Calculated properties

HSE12s predicts that a neutral germanium antisite on the carbon site (site 1 of 3) in Ge8Si5C3 [#8] (supercell of 48 atoms) has a density of electronic states g(E) within roughly 0.4 eV on either side of the Fermi level of 0.049 states/eV per atom. DFT (PBEsol) predicts that a neutral aluminum self-interstitial in In2Al [#70] (supercell of 36 atoms) has a density of electronic states g(E) within roughly 0.4 eV on either side of the Fermi level of 0.431 states/eV per atom. HISS predicts that Sn substituting for Mg (next to 6 Mg and 8 Sc) in Mg5Sc6Al [Cmmm] (1 in 15) has a density of electronic states g(E) within roughly 0.4 eV on either side of the Fermi level of 0.621 states/eV per atom. optPBE-vdW predicts that a nitrogen-on-carbon substitution in Ti3AlC [#63] (1-in-6 replacement) has a density of electronic states g(E) within roughly 0.4 eV on either side of the Fermi level of 0.713 states/eV per atom.